First-principles data

Compound, Space group, Case, Functional, Remark, Result
hexagonal gallium nitride, -, "vacancy-Be pair (VN–BeGa), total spin moment of 0 μB in the +2 charge state and 1 μB in the +1 charge state", DD-r2SCAN, one charge is never the lowest (negative U); such values missed their lab check, photoluminescence linewidth at 0 K for recombination of a conduction-band electron with the defect in charge state +2 0.42 eV
diamond cubic Si, Fd-3m, "Ge on Si's site next to S on Si's site, net spin 0 μB at charge +2 and 1 μB at charge +1", HISS, such values missed their lab check, "spectral width of the emission at T = 0 K (h⁺ capture, initial q = +1) 0.14 eV"
4H-silicon carbide, "P6_3mc, No. 186", "vacancy-Ga pair (VSi–GaSi), Si(h)–Si(h) pair, M = 2 μB (q = -1), M = 3 μB (q = -2)", DD-r2SCAN, the same atoms are lower as another defect; the spin is unsure; may be a broken-symmetry spin state; the pair isn't bound at some charges; such values missed their lab check, "photoluminescence linewidth at 0 K for recombination of a conduction-band electron with the defect in charge state -1 0.32 eV; spectral width of the emission at T = 0 K (h⁺ capture, initial q = -2) 0.32 eV"
cubic Y2O3, Ia-3, "F on O's site, net spin 1 μB at charge 0 and 0 μB at charge -1, in a metastable form at charge -1", HSE06 hybrid DFT, a lower electronic state was found; the host also self-traps holes; such values missed their lab check, "spectral width of the emission at T = 0 K (h⁺ capture, initial q = -1) 0.49 eV"